DFT results

Calculations on trigonal PdSeSnTe₃ (space group P3m1, trigonal) with HSE06 yield a calculated band-gap energy of 0.00 eV.
With PBE0@PBE, we obtain for hexagonal O₆TeW (space group P6/mmm, hexagonal) a calculated min. direct gap of 2.573 eV.